First-principles data

CdHg₃SSe₃ (space group Amm2, no. 38) was studied in DFT (LDA) (remark: doubtful: it includes the strain energy of another functional's geometry), where its formation energy referenced to the Amm2 phases of Cd₄SSe₃ and Hg₄SSe₃ equals -0.860 meV/atom.